First-principles data

formula; case; functional; remark; core-level Ni 2p3/2 binding-energy shift (relative to the substrate's own line) [eV]
clean NiSi(010) slab (Miller indices referred to the Pnma cell with b shortest); "surface Ni atom (bonded to 4 Si, and to O of the adsorbate; 0.1 Å above the adsorbate-free surface's top heavy atom) beside intact adsorbed CF3COOH, at a coverage of 0.89/nm²"; PBEsol ΔSCF on r2SCAN+rVV10 geometries; "its lab check passed, but had no case like this; the thin slab distorts; the surface is metastable, as it has a lower form; at best metastable, as a reacted form is lower"; -0.94